DFT results

[r²SCAN] trigonal TiSnS4 (space group P-3m1, No. 164), nitrogen incorporated on the sulfur sublattice (N_S) (next to 3 Ti), under -0.8% of biaxial strain in the (0001) plane, 1 in 16: net spin moment of the cell = 0.999 μB, largest spin moment on one atom = 0.293 μB
[PBE] Cs3BiSbBr9 (space group P3m1), neutral Br vacancy (next to 1 Sb), 28-atom cell: net spin moment of the cell = 1 μB, largest spin moment on one atom = 0.290 μB
[WC] monoclinic Li2H2SeO5 (space group P21, No. 4), nitrogen incorporated on the oxygen sublattice (N_O) (site 3 of 5), 5% N: net spin moment of the cell = 1 μB, largest spin moment on one atom = 0.300 μB
[r²SCAN] wulfenite (PbMoO4) (space group I41/a), Nb substituting for Mo, 1 in 4 (remark: doubtful: the moment doesn't fit the electron count, so bands are partly filled on this k-mesh): net spin moment of the cell = 0.695 μB, largest spin moment on one atom = 0.067 μB
[PW91] rhombohedral MnO (space group R-3m, No. 166), chlorine incorporated on the oxygen sublattice (Cl_O), 1 in 14 (remark: doubtful): net spin moment of the cell = 0.001 μB, largest spin moment on one atom = 4.242 μB
[PBEsol] orthorhombic Mg3B2O6 (space group Pnnm, No. 58), mercury incorporated on the boron sublattice (Hg_B), 25% Hg: net spin moment of the cell = 1 μB, largest spin moment on one atom = 0.234 μB
[SCAN] monoclinic MgV2O6 (space group C2/m, No. 12), neutral magnesium-on-vanadium antisite (Mg_V), 27-atom cell: net spin moment of the cell = 1 μB, largest spin moment on one atom = 0.417 μB
[r²SCAN] monoclinic GeSi2N4 (space group Cc, No. 9), carbon incorporated on the nitrogen sublattice (C_N) (site 4 of 4), 1 in 16: net spin moment of the cell = 1 μB, largest spin moment on one atom = 0.382 μB
[PBEsol] Ba2SrTi3O9 (space group Pm), neutral O vacancy (site 5 of 5), 30-atom cell (remark: doubtful: the moment doesn't fit the electron count, so bands are partly filled on this k-mesh): net spin moment of the cell = 1.222 μB, largest spin moment on one atom = 0.119 μB
[WC] AuBr, Te substituting for Br in a sheet, 25% Te (remark: doubtful: the cells may differ in a second way, such as a distortion that only some of them made, so their differences needn't come from the stated change): net spin moment of the cell = 0.001 μB, largest spin moment on one atom = 0.000 μB
[LDA] hexagonal SnC (space group P63mc, No. 186), neutral hydrogen at an interstitial site (H_i), 32-atom cell: net spin moment of the cell = 0.992 μB, largest spin moment on one atom = 0.474 μB
[HSE06] 8H-SiC (space group P63mc), P substituting for C (site 2 of 4), 3.12% P (remark: doubtful): net spin moment of the cell = 0.500 μB, largest spin moment on one atom = 0.004 μB